crystal & space group & system & method & remark & result \\
\hline
W on Ga's site with added H near the interface of amorphous Al2O3 on β-Ga2O3(-201) & - & 0.3 Å into the β-Ga2O3 from interface 1 & r²SCAN & one site in one model; a metastable level in HSE06; includes a wider rearrangement of the stack; its depth differs with its charge; not checked against measurements & E(-1/-2) − E$_V$(β-Ga$_2$O$_3$) 2.92 eV \\
gas-phase dissociative ionization e⁻ + NbF5(NCMe) → NbF5 + MeCN⁺ + 2 e⁻ & - & NCMe: acetonitrile & ωB97M-V//ωB97X-D3(BJ) & not checked against measurements & thermochemical threshold E$_{th}$(0 K) 12.73 eV \\
amorphous indium gallium zinc oxide with an atomic ratio of In:Ga:Zn = 3:1:1 & - & In atom (bonded to 4 O; to 5 O without the defect; 3.49 Å from the defect) at an O vacancy holding two H (charge +2; as one H on metal and a hydroxyl; the missing O was bonded to 2 In and 1 Ga; nearest metals Ga at 1.7 Å, In at 2.3 Å, In at 2.9 Å, In at 3.3 Å and Zn at 3.4 Å) & LAK on r2SCAN geometries & such values missed their lab check, which had only other elements; a learned potential made the glass; includes a lasting rearrangement of the glass & ¹¹⁵In quadrupolar coupling constant C_Q -268 MHz \\
Fe & Im$\bar{3}$m & decohesion at a (100) layer of tin atoms substituting for iron, 3.22 Sn per nm² or 1 per 4 primitive cells of the plane, neutral cell, cut between atomic planes 1.39 Å apart & GGA-PBEsol & - & rigid-body separation energy E$_{sep}$ at a crack opening of 2.2 Å 4.513 J m⁻²; ideal work of separation (rigid, fully separated) 5.140 J m⁻² \\
inward diffusion of H at the Co/Si-terminated CoSi(100) surface & - & the most weakly bound atom of an adsorbed layer of 10.3 H atoms/nm² (8 per cell), with the others left on the surface, from its most stable site up to 2.15 Å deep to that 2.15 to 4.3 Å deep & rev-vdW-DF2 & not checked against measurements; metastable, as a structure with two adatoms bonded lies lower; a lower minimum on the outer side makes the barrier from there higher; not the effective barrier, as the route passes a lower minimum that would trap the atom & saddle-point energy relative to the initial site, ZPE not included 0.65 eV \\
SiCl$_4$(ads) → SiCl$_3$(ads) + Cl(ads) on Ni-terminated δ-Ni$_2$Si(100) (axes b < a < c), O-precovered at 7.6 nm⁻² & - & 1.05 nm² cell & rev-vdW-DF2 & this method missed its lab check on clean surfaces' barriers; the surface itself rearranges; the layer rearranges into a lower form than its reference; the layer has a lower arrangement that the search missed; counts from the reactant's rearranged layer; may include a further rebuilding of the surface & activation barrier relative to the adsorbed reactant 0.67 eV \\
[Cd(C$_2$HO$_4$)(H$_2$O)$_5$]⁺ = [Cd(C$_2$O$_4$)(H$_2$O)$_4$] + H$_2$O + H⁺ (aqueous) & - & ligand, in any protonation state: oxalate & ωB97M-V/SMD//B3LYP-D4 with 12 explicit outer waters & this method missed its lab check; the method's mean absolute error on like measurements is 1.6 log units & −log K$_a$ at 25 °C 0.4; Δ$_r$G° at 25 °C 2.3 kJ mol⁻¹ \\
W-doped Rh(111)/bilayer graphene coincidence interface & - & substituting on the most compressed Rh site, one solute atom per 0.81 nm², matched at 13:16 surface cells, rotated by 13.9°, graphene strained by -1.6% and -1.6% & r2SCAN+rVV10 & not checked against measurements; an idealized interface, with no sites tried inside the graphene & energy change on moving the solute from a substitutional site in bulk Rh to the segregation site -0.40 eV \\